Calculated properties

| Formula | Case | Method | Remark | Bader atomic charge Q of the attacked tungsten centre [e] | net atomic charge of the leaving O from Bader analysis [e] | Bader charge of the sulfur from the molecule [e] | Bader effective charge of the H atom that undergoes transfer [e] |
|---|---|---|---|---|---|---|---|
| WO3 glass | reaction W-O + H2S → W-SH + H-O of one molecule with one W-O bond, at one 2.02 Å bond picked as typical, with the attacked W bonded to 5 O, and the leaving O to 2 W at an angle of 170° to the bond, with the molecule beside it, before it reacts | r²SCAN+rVV10 | a learned potential made the glass; other bonds change too; its cells are open ones, with large voids | 2.88 | -1.02 | 0.06 | 0.05 |